Calculated properties

Crystal  Case  Functional  Remark  Result
bare α-Al2O3 (0001) substrate  surface Al atom (bonded to 3 O, and to O of the adsorbate; 0.4 Å above the adsorbate-free surface's top heavy atom) beside reacted hexafluoroacetylacetone (enol) (split into C5HF6O2 (on Al) and H (on O)), surface coverage 0.73 nm⁻²  PBEsol ΔSCF on r²SCAN+rVV10 geometries  its lab check passed, but had no case like this; other products may be lower  ΔE_B(Al 2p3/2) relative to the substrate line 0.82 eV
gaseous tris(dimethylamido)aluminium dimer ([Al(NMe2)3]2)  Al atom (bonded to 4 N; one of 2 alike), isolated molecule  HSE06 ΔSCF on r²SCAN+rVV10 geometries  its lab check passed, but lacked some of these elements  Al 2p3/2 CLS relative to Al coordinated to 3 Cl in an isolated AlCl3 molecule -4.32 eV
clean RuAl(110) surface  surface Al atom (bonded to 6 Ru and 2 Al, and to F of the adsorbate; 0.1 Å above the adsorbate-free surface's top heavy atom) beside reacted SF6 (split into F3S (on Ru), 2 × F (on Al and Ru) and F (on Al)), surface coverage 1.00 nm⁻²  RPBE ΔSCF on r²SCAN+rVV10 geometries  its lab check passed, but had no case like this; other products may be lower  ΔE_B(Al 2p3/2) relative to the substrate line 0.62 eV
AlN(0001) slab with three F adatoms per four first-layer Al atoms  Al atom (in C2H6Al; bonded to 2 C, and to 2 F of the surface) of reacted AlMe2Cl (split into C2H6Al (on Al and F) and Cl (on Al)), surface coverage 1.00 nm⁻²  r²SCAN ΔSCF on r²SCAN+rVV10 geometries  its lab check passed, but had no case like this; the slab has an unscreened polarization field; the slab's own field lowers the top's lines by roughly 0.55 eV against the substrate's; other products may be lower  ΔE_B(Al 2p3/2) relative to the substrate line 1.45 eV; Al 2p3/2 CLS in the initial-state approximation, relative to the substrate peak 0.58 eV
β-Si3N4(0001) (6.0 NH2/nm², 6.0 NH/nm²)  Al atom (bonded to H and 2 C, and to N of the surface) of intact adsorbed AlHMe2, surface coverage 0.67 nm⁻²  HSE06 ΔSCF on r²SCAN+rVV10 geometries  not checked against measurements  core-level Al 2p3/2 binding-energy shift (relative to Al bonded to H and 2 C in gaseous AlHMe2) -3.52 eV
bare NiAl(110)  surface Al atom (bonded to 6 Ni and 2 Al, and to N of the adsorbate; 0.6 Å above the adsorbate-free surface's top heavy atom) beside intact adsorbed HfCp(NMe2)3, coverage 1.08 per nm²  r²SCAN ΔSCF on r²SCAN+rVV10 geometries  its lab check passed, but had no case like this  ΔE_B(Al 2p3/2) relative to the substrate line 0.30 eV; Al 2p3/2 CLS in the initial-state approximation, relative to the substrate peak 0.45 eV; screening component of the substrate-referenced aluminum 2p3/2 binding-energy shift -0.15 eV
bare Ru(0001)  Al atom (in CH3AlCl; bonded to C and Cl, and to 3 Ru of the surface) of reacted AlMeCl2 (split into CH3AlCl (on Ru) and Cl (on Ru)), coverage 0.99 per nm²  PBEsol ΔSCF on r²SCAN+rVV10 geometries  not checked against measurements; other products may be lower  core-level Al 2p3/2 binding-energy shift (relative to Al bonded to C and 2 Cl in gaseous AlMeCl2, after adding the adsorbate-free surface's work function) -3.74 eV
α-quartz SiO2(0001) with a geminal silanol density of 9.7 nm⁻²  Al atom (bonded to 3 C, and to O of the surface) of intact adsorbed AlEt3, surface coverage 0.70 nm⁻²  HSE06 ΔSCF on r²SCAN+rVV10 geometries  not checked against measurements  aluminum 2p3/2 binding energy minus that of aluminum bonded to 3 carbon atoms in gaseous AlEt3 -1.26 eV
ZrO2(-111) (monoclinic, clean surface)  Al atom (in AlCl2; bonded to 2 Cl, and to 2 O of the surface) of reacted AlCl3 (split into AlCl2 (on O and Zr) and Cl (on Zr)), surface coverage 0.75 nm⁻²  r²SCAN ΔSCF on r²SCAN+rVV10 geometries  not checked against measurements; other products may be lower  Al 2p3/2 CLS relative to Al coordinated to 3 Cl in an isolated AlCl3 molecule -3.21 eV; Al 2p3/2 BE shift, initial-state part (reference: Al bonded to 3 Cl in gas-phase AlCl3) -1.86 eV; final-state component ΔE_final of the Al 2p3/2 shift from Al bonded to 3 Cl in AlCl3 gas -1.35 eV